Simulation summary

Crystal & Space group & Functional & Result \\
\hline
C15H17FN2O2 & No. 2 & r2SCAN+rVV10 & electron density-of-states effective mass 5.0 m_0; effective DOS Nc (T = 300 K) 2.8e+20 per cm³; splitting between the lowest and second-lowest conduction bands 0.10 eV; mh 18 m_0; hole density-of-states effective mass 13 m_0; valence-band effective DOS at 300 K 1.2e+21 per cm³ \\
Rb7H5Se & Cmcm & r2SCAN+rVV10 & electron density-of-states effective mass 1.9 m_0; effective DOS Nc (T = 300 K) 6.5e+19 per cm³; splitting between the lowest and second-lowest conduction bands 0.00 eV; mh 2.1 m_0; hole density-of-states effective mass 5.5 m_0; valence-band effective DOS at 300 K 3.2e+20 per cm³ \\
Zn3GeF8 & No. 8 & r2SCAN meta-GGA & electron density-of-states effective mass 1.4 m_0; effective DOS Nc (T = 300 K) 4.3e+19 per cm³; splitting between the lowest and second-lowest conduction bands 1.00 eV; mh 3.0 m_0; hole density-of-states effective mass 6.0 m_0; valence-band effective DOS at 300 K 3.7e+20 per cm³ \\
C22H26CdN8O6 & No. 2 & r2SCAN+rVV10 & electron density-of-states effective mass 15 m_0; effective DOS Nc (T = 300 K) 1.4e+21 per cm³; splitting between the lowest and second-lowest conduction bands 0.01 eV; mh 11 m_0; hole density-of-states effective mass 10 m_0; valence-band effective DOS at 300 K 7.9e+20 per cm³ \\
Na8CmSi6O18 & R-3m & r2SCAN meta-GGA & electron density-of-states effective mass 1.9 m_0; effective DOS Nc (T = 300 K) 6.5e+19 per cm³; separation between the lowest conduction band and the next one of the same spin 4.81 eV; spin splitting between the conduction band edges 3.08 eV; mh 6.7 m_0; hole density-of-states effective mass 6.3 m_0 \\
Rb4Mg2PbSn & No. 38 & r2SCAN meta-GGA & electron density-of-states effective mass 0.13 m_0; effective DOS Nc (T = 300 K) 1.2e+18 per cm³; splitting between the lowest and second-lowest conduction bands 0.15 eV; mh 1.4 m_0; hole density-of-states effective mass 1.7 m_0; valence-band effective DOS at 300 K 5.7e+19 per cm³ \\
BaZr(BO3)2 (barium zirconium borate) & No. 148 & r2SCAN meta-GGA & electron density-of-states effective mass 1.7 m_0; effective DOS Nc (T = 300 K) 5.3e+19 per cm³; splitting between the lowest and second-lowest conduction bands 0.40 eV; mh 3.2 m_0; hole density-of-states effective mass 3.7 m_0; valence-band effective DOS at 300 K 1.8e+20 per cm³ \\
YAgTe2 & P3m1 & r2SCAN+rVV10 & electron density-of-states effective mass 2.0 m_0; effective DOS Nc (T = 300 K) 7e+19 per cm³; splitting between the lowest and second-lowest conduction bands 1.35 eV; mh 0.53 m_0; hole density-of-states effective mass 1.3 m_0; valence-band effective DOS at 300 K 3.9e+19 per cm³ \\